[r²SCAN+U] KNiO2 [C2/m]: heat of formation = -1.25 eV per atom